Calculated properties

tetragonal PdGe2O6 (space group No. 136), temperature: 300, grain: 20, mass of: Pd, mass: 54.9 | Boltzmann equation in r2SCAN, with Pd's mass set to 54.9 | coherence fraction κC/(κP + κC) at 300 K from r2SCAN BTE calculations with one element's mass modified: 1.37 % | four-phonon contribution to the total scattering rate of heat-carrying phonons at 300 K with one element's mass modified (BTE, r2SCAN): 4.9 % | phonon MFP at 50% κL accumulation at 300 K from the r2SCAN BTE with the atomic mass of one element modified: 84.6 nm | a-axis lattice thermal conductivity κ_lat at 300 K with mass substitution on one element (r2SCAN, phonon BTE): 30.13 W m⁻¹ K⁻¹ | κL along b at 300 K (r2SCAN, phonon BTE, modified mass for one element): 30.13 W m⁻¹ K⁻¹ | phonon thermal conductivity in the c direction at 300 K from the BTE with r2SCAN force constants and one element assigned a different mass: 40.33 W m⁻¹ K⁻¹
rhombohedral Al6TeO12 (space group No. 148), temperature: 300, mass of: Te, mass: 54.0 | Boltzmann equation in r2SCAN, with Te's mass set to 54 | coherence fraction κC/(κP + κC) at 300 K from r2SCAN BTE calculations with one element's mass modified: 3.12 % | four-phonon contribution to the total scattering rate of heat-carrying phonons at 300 K with one element's mass modified (BTE, r2SCAN): 2.2 % | phonon MFP at 50% κL accumulation at 300 K from the r2SCAN BTE with the atomic mass of one element modified: 50.3 nm | a-axis lattice thermal conductivity κ_lat at 300 K with mass substitution on one element (r2SCAN, phonon BTE): 25.33 W m⁻¹ K⁻¹ | κL along b at 300 K (r2SCAN, phonon BTE, modified mass for one element): 25.33 W m⁻¹ K⁻¹ | phonon thermal conductivity in the c direction at 300 K from the BTE with r2SCAN force constants and one element assigned a different mass: 28.90 W m⁻¹ K⁻¹